First-principles data

amorphous SiO₂ with 4.1 OH/nm², reaction O-H* + Ru(EtCp)(dmpd) → O-Ru(EtCp)* + Hdmpd (Ru(EtCp)(dmpd) = (2,4-dimethylpentadienyl)(ethylcyclopentadienyl)ruthenium) at a full inhibitor layer of trimethoxy(propyl)silane (bound by Si(nPr)(OMe)3 + H* → SiC5H13O2* + CH4O; 2.8 per nm²), less one molecule per cell,, cell footprint 1.45 nm² | HSE06-D3(BJ)//r²SCAN+rVV10 (remark: not checked against measurements; one patch of a glass that a learned potential made; the slab has a lower form) | saddle-point energy relative to the isolated reactants: 0.31 eV | surface reaction barrier starting from the adsorbed state: 1.23 eV | shift of the transition-state energy by the inhibitor, inhibited less uninhibited surface, each at its best site: 0.87 eV | final-state energy with products adsorbed, relative to reactants at infinite separation: 0.24 eV | reaction energy including product desorption, relative to the separated reactants: 1.43 eV